{"compound": "Na2Ga2Te3S", "space_group": "C2", "method": "HSE06", "theoretical energy band gap [eV]": 2.61}
{"compound": "PaGa2Cl8", "space_group": "#12", "method": "HSE06", "theoretical energy band gap [eV]": 3.07}
{"compound": "Sc3Y5Sb8", "space_group": "#166", "method": "HSE06", "theoretical energy band gap [eV]": 0.00}
{"compound": "Ni7Ge2Si", "space_group": "I4/mmm", "method": "HSE06", "theoretical energy band gap [eV]": 0.00}
{"compound": "SrIn2Cl4", "space_group": "C2/m", "method": "HSE06", "theoretical energy band gap [eV]": 3.32}
{"compound": "Cs4AlSbCl12", "space_group": "P4/mmm", "method": "r2SCAN+rVV10", "theoretical energy band gap [eV]": 0.96}
{"compound": "C14H14CuN8O12", "space_group": "P-1", "method": "HSE06", "theoretical energy band gap [eV]": 3.37}
{"compound": "SnTiHf", "space_group": "#129", "method": "r²SCAN", "theoretical energy band gap [eV]": 0.00}
{"compound": "La3O3Cl", "space_group": "#148", "method": "HSE06", "theoretical energy band gap [eV]": 0.96}
{"compound": "ordered Cs0.5Rb0.5AsS2", "space_group": "#5", "method": "HSE06", "theoretical energy band gap [eV]": 2.73}
{"compound": "Ag3PuCl2F6", "space_group": "P-1", "method": "HSE06", "theoretical energy band gap [eV]": 0.10}
{"compound": "Dy3CeK4S8", "space_group": "#166", "method": "HSE06", "remark": "4f levels left out", "theoretical energy band gap [eV]": 2.81}
{"compound": "CmCoH6", "space_group": "R-3m", "method": "r²SCAN", "theoretical energy band gap [eV]": 1.18}
{"compound": "Ni2ScSiH", "space_group": "#63", "method": "HSE06", "theoretical energy band gap [eV]": 0.00}
{"compound": "Al2Cu7Y3", "space_group": "#166", "method": "r²SCAN", "theoretical energy band gap [eV]": 0.00}
{"compound": "K2CsAsF6", "space_group": "#14", "method": "HSE06", "theoretical energy band gap [eV]": 5.79}